Formula & Case & Method & Remark & Thermochemical onset at 0 K [eV] \\
\hline
formation of the TiCl3⁺/F⁻ ion pair in electron collisions with free TiFCl3 molecules & - & r2SCAN-D4//ωB97X-D3(BJ) & not checked against measurements & 11.15 \\
formation of the AsH⁺/O⁻ ion pair in electron collisions with free As(O)H molecules & - & r2SCAN-D4//ωB97X-D3(BJ) & not checked against measurements & 12.87 \\
the gas-phase dissociative ionization e⁻ + Ru(allyl)I(CO)2 → Ru(allyl)(CO)2⁺ + I + 2 e⁻ & - & B2GP-PLYP-D3(BJ)//ωB97X-D3(BJ) & not checked against measurements & 9.55 \\
gas-phase dissociative ionization e⁻ + W(iPr)Cl5 → WCl5 + iPr⁺ + 2 e⁻ & - & PBE0-D3(BJ)//ωB97X-D3(BJ) & not checked against measurements & 8.13 \\
the gas-phase ion-pair formation e⁻ + AlI2 → AlI⁺ + I⁻ + e⁻ & - & CCSD(T)//ωB97X-D3(BJ) & not checked against measurements & 7.37 \\
the gas-phase dissociative ionization e⁻ + SrH2 → SrH + H⁺ + 2 e⁻ & - & B2GP-PLYP-D3(BJ)//ωB97X-D3(BJ) & not checked against measurements & 15.83 \\
electron-induced loss of a singly charged chlorine cation from gas-phase GaClI leaving neutral GaI and 2 free electrons & - & CCSD(T)//ωB97X-D3(BJ) & not checked against measurements & 15.04 \\
gas-phase dissociative ionization e⁻ + AlH2(SMe) → AlH(SMe)⁺ + H + 2 e⁻ & - & ωB97M-V//ωB97X-D3(BJ) & not checked against measurements & 10.42 \\
gas-phase dissociative ionization e⁻ + AlMe2(CF3) → AlMe2⁺ + CF3 + 2 e⁻ & - & ωB97M-V//ωB97X-D3(BJ) & not checked against measurements & 9.70 \\
gas-phase dissociative electron attachment e⁻ + SiMe(OH) → Si(OH)⁻ + CH3 & - & B2GP-PLYP-D3(BJ)//ωB97X-D3(BJ) & not checked against measurements & 2.73 \\
gas-phase dissociative electron attachment e⁻ + tBu-amd → CH3C(N)NC(CH3)3⁻ + tBu & parent molecule: the neutral radical of the N,N'-di-tert-butylacetamidinato ligand & ωB97M-V//ωB97X-D3(BJ) & not checked against measurements & 0.92 \\
Cl-loss channel forming IrO2Cl⁻ in DEA to gaseous IrO2Cl2 & - & CCSD(T)//ωB97X-D3(BJ) & not checked against measurements; some of this molecule's thresholds have a large triples correction & -1.40 \\
gas-phase dissociative ionization e⁻ + Fe(allyl)2 → Fe(allyl) + allyl⁺ + 2 e⁻ & - & PBE0-D3(BJ)//ωB97X-D3(BJ) & not checked against measurements; a ground state's spin is unsure & 11.21 \\
gas-phase dissociative ionization e⁻ + SiCl2(py) → SiCl2 + pyridine⁺ + 2 e⁻ & py: pyridine & ωB97M-V//ωB97X-D3(BJ) & not checked against measurements & 10.12 \\
gas-phase dissociative electron attachment e⁻ + CoMe(CO)4 → Co(CO)4⁻ + CH3 & - & ωB97M-V//ωB97X-D3(BJ) & not checked against measurements; far from the other functionals; the double hybrid and the other functionals disagree & -0.67 \\
the gas-phase dissociative electron attachment e⁻ + GaMe(NHtBu) → GaMe + NHtBu⁻ & - & PBE0-D3(BJ)//ωB97X-D3(BJ) & not checked against measurements & 1.26 \\